Ta3CrAl2C2 [P3m1], neutral Ta vacancy (site 2 of 3), 32-atom cell
functional: GGA-PBEsol
density of states within about 0.4 eV of the Fermi energy: 0.464 states/eV per atom

tetragonal Rh4Cr3Mo [I4/mmm], (100) surface plane, 3.7 Å film
functional: LDA
remark: not the ground state
density of states within about 0.2 eV of the Fermi energy: 1.729 states/eV per atom
largest local magnetic moment (spin contribution): 2.713 Bohr magnetons

MoTa4, slab model of the (100) surface, about 11 Å thick ({210} on the underlying cubic axes), with Nb for the outermost Ta
functional: HISS
computed bandgap: 0.0 eV

rhombohedral Fe3VZr2 [R-3m], molybdenum at the zirconium position, 1 in 8
functional: r²SCAN
remark: doubtful
density of states within about 0.4 eV of the Fermi energy: 0.765 states/eV per atom
spin polarisation of the electronic states near the Fermi level: 17.11 %
total spin moment m_s of the cell: 17.9 Bohr magnetons
largest local magnetic moment (spin contribution): 2.479 Bohr magnetons

orthorhombic CuAg5 [Amm2]
functional: r2SCAN+SOC
remark: doubtful: it includes the strain energy of another functional's geometry
formation energy: 0.1 eV/atom

rhombohedral NiPd5 [R32], (10-10) surface plane, 6.7 Å film
functional: r²SCAN
specific surface energy: 1.7 J/m²

rhombohedral magnesium telluride [R-3m], neutral helium interstitial, 28-atom cell
functional: DSH
computed widest band gap in the vicinity of the Fermi level: 3.416 eV
computed ε(lowest unoccupied) − ε(highest occupied): 3.416 eV
measured: undoped MgTe (phase not stated): band gap = 3.5 eV (approximate value)

MgTa2S4 [Imm2], N substituting for S (4-fold site), 1 in 20
functional: HSE
substitution energy: 1.2 eV

tetragonal TaMgGe [P4/nmm], (001) surface plane, 14.0 Å film
functional: LDA
E_vac − E_F: 4.1 eV

triclinic Ti2PbSrO6 [P-1], neutral lithium interstitial, 40-atom cell
functional: DSH
computed ε(lowest unoccupied) − ε(highest occupied): 0.000 eV

monoclinic Bi3SeS3 [P21/m]
functional: GGA-PBEsol
remark: without LO-TO splitting
highest phonon wavenumber at q = 0 (without LO–TO splitting): 268 cm⁻¹

CuMg5, slab model of the (10-10) surface, about 9 Å thick ({11-20} on the underlying hexagonal axes), with Zn for the outermost Mg
functional: HSE
computed bandgap: 0.0 eV

rhombohedral GaPdRu2Sc4 [R-3m], (11-20) surface plane, 4.5 Å film
functional: WC
E_vac − E_F: 2.9 eV

PdAu3Cu2In3 [P-62m], (10-10) surface, 6.6 Å film
functional: GGA-PBEsol
computed bandgap: 0.0 eV

cubic AuFe4Ti [F-43m], manganese at the titanium position, 1 in 4
functional: r²SCAN
remark: doubtful
length of lattice vector a: 6.858 Å
average bond length at the dopant site (16 nearest neighbors): 2.869 Å
ΔV/V (per-atom volumes): 0.186 %

tetragonal GaCuPt2 [I4/mmm], neutral gallium on the copper site, 32-atom cell
functional: TM
density of states within about 0.4 eV of the Fermi energy: 0.251 states/eV per atom